We ran r²SCAN on HSE06 geometries on a nearest-neighbor Mg_In–P_In pair in zinc blende InP [#216] (charge 0, spin 1/2, about C1 symmetry, nucleus: P with 3 P at 2.23 to 2.27 Å, part of the defect, 2.64 Å from the atom with the most spin) and found that its Voronoi spin population of the atom is 0.175 electrons.
When vanadium on the Hf site in zircon-type HfSiO4 (charge -1, spin 1, about Cs symmetry, nucleus: V with 7 O at 2.01 to 2.28 Å, part of the defect and with the most spin) is calculated with r²SCAN on HSE06 geometries, the Voronoi spin population of the atom is 1.890 electrons.
When a nearest-neighbor Fe_Ga–O_N pair in α-GaN (charge 0, spin 2, about Cs symmetry, nucleus: Fe with 3 N at 1.98 to 2.07 Å and 1 O at 2.20 Å, part of the defect and with the most spin) is calculated with PBEsol on HSE06 geometries, the Voronoi spin population of the atom is 3.442 electrons.
When Si on Al's site next to Si on Al's site in α-Al2O3 [R-3c] (charge +1, spin 1/2, about C1 symmetry, nucleus: Si with 6 O at 1.70 to 1.89 Å, part of the defect, 3.77 Å from the atom with the most spin) is calculated with r²SCAN on HSE06 geometries (remark: this charge is never the stable one), the Voronoi spin population of the atom is 0.007 electrons.